GGA-PBEsol run on Ni6SiB2 (space group Immm) finished: volumetric mass density = 7.97 g cm⁻³, ΔE vs. competing phases = 28 meV/atom, density of states at the Fermi energy = 0.57 per eV per atom
GGA-PBEsol run on Bi15InV16O64 (space group I-4m2) finished: volumetric mass density = 6.24 g cm⁻³, ΔE vs. competing phases = 7 meV/atom
r²SCAN run on ZnRu2O6 (space group P4_2/mnm) finished: volumetric mass density = 6.31 g cm⁻³, ΔE vs. competing phases = -28 meV/atom, E_coh = 4.65 eV atom⁻¹
r²SCANh run on Sn7WO16 (space group R-3) finished: volumetric mass density = 8.06 g cm⁻³, ΔE vs. competing phases = 148 meV/atom
r²SCAN run on Ba2Ag5Al5 (space group Amm2) finished: volumetric mass density = 5.94 g cm⁻³, ΔE vs. competing phases = -24 meV/atom, E_coh = 3.34 eV atom⁻¹, density of states at the Fermi energy = 0.35 per eV per atom
r²SCAN run on ordered Ga0.5Al0.5O (space group R-3m) finished: volumetric mass density = 5.19 g cm⁻³, ΔE vs. competing phases = 97 meV/atom, E_coh = 5.44 eV atom⁻¹, density of states at the Fermi energy = 0.01 per eV per atom
r²SCAN run on Al2SiSe (space group I-42d) finished: volumetric mass density = 2.85 g cm⁻³, ΔE vs. competing phases = 71 meV/atom, E_coh = 3.96 eV atom⁻¹
r²SCAN+rVV10 run on Cs8K8AgPb15Cl48 (space group P1) finished: volumetric mass density = 4.01 g cm⁻³, ΔE vs. competing phases = 38 meV/atom, E_coh = 3.34 eV atom⁻¹, density of states at the Fermi energy = 0.15 per eV per atom